DFT results

Formula  Symmetry  System  Method  Remark  Result
IrPt5  C2/m  at 4 GPa  DFT (r2SCAN)  -  near-Fermi-level density of states (DOS, window half-width ≈ 0.2 eV) 1.460 states/eV per atom
Mg7Sn  Fm-3m  +3% biaxial strain in the (001) plane  SOGGA11  -  near-Fermi-level density of states (DOS, window half-width ≈ 0.2 eV) 0.436 states/eV per atom; energy relative to the unstrained structure 6.258 meV/atom; mean biaxial stress (tension positive) 1.170 GPa
Lu4CS3  Cmmm  -  BLYP  -  near-Fermi-level density of states (DOS, window half-width ≈ 0.2 eV) 0.262 states/eV per atom
W5Co  Cmmm  -  DFT-PBEsol  -  near-Fermi-level density of states (DOS, window half-width ≈ 0.2 eV) 0.871 states/eV per atom; spin polarization ratio near the Fermi energy -33.37 %; largest on-site spin moment 1.222 μ_B
Pb2CGe  R3m  +1.5% uniaxial strain along [0001], other dimensions held  WC  -  near-Fermi-level density of states (DOS, window half-width ≈ 0.2 eV) 0.257 states/eV per atom; Fermi velocity averaged over the Fermi surface 5.746 10⁵ m/s
HfTa4W5  P4/mmm  +1.2% shear strain between [100] and [001]  WC  -  near-Fermi-level density of states (DOS, window half-width ≈ 0.2 eV) 0.894 states/eV per atom
MoCo4Al5  P4/mmm  -1% biaxial strain in the (100) plane  DFT (r2SCAN)  -  near-Fermi-level density of states (DOS, window half-width ≈ 0.2 eV) 0.545 states/eV per atom; energy relative to the unstrained structure 2.140 meV/atom; mean biaxial stress (tension positive) -2.919 GPa
ZrMn2  Fd-3m  -  DFT (r2SCAN)  doubtful  near-Fermi-level density of states (DOS, window half-width ≈ 0.2 eV) 1.280 states/eV per atom; spin polarization ratio near the Fermi energy -7.99 %
Pd3Cu3Au2  Cmmm  -1% biaxial strain in the (001) plane  WC  -  near-Fermi-level density of states (DOS, window half-width ≈ 0.2 eV) 0.459 states/eV per atom; energy relative to the unstrained structure 1.047 meV/atom; mean biaxial stress (tension positive) -1.551 GPa
HfTiCoIn  P4mm  +1% uniaxial strain along [110]  DFT-PBEsol  -  near-Fermi-level density of states (DOS, window half-width ≈ 0.2 eV) 1.236 states/eV per atom; Fermi velocity averaged over the Fermi surface 2.027 10⁵ m/s; largest on-site spin moment 0.098 μ_B; energy relative to the unstrained structure -0.112 meV/atom; tension-positive uniaxial stress 0.434 GPa; spin polarization ratio near the Fermi energy -6.15 %
GeSnPAs  I212121  -  DFT-PBEsol  -  near-Fermi-level density of states (DOS, window half-width ≈ 0.2 eV) 0.311 states/eV per atom
Ta2RuPt  Cmmm  +1.6% uniaxial strain along [001]  DFT (r2SCAN)  -  near-Fermi-level density of states (DOS, window half-width ≈ 0.2 eV) 0.508 states/eV per atom; energy relative to the unstrained structure 2.508 meV/atom; tension-positive uniaxial stress 3.269 GPa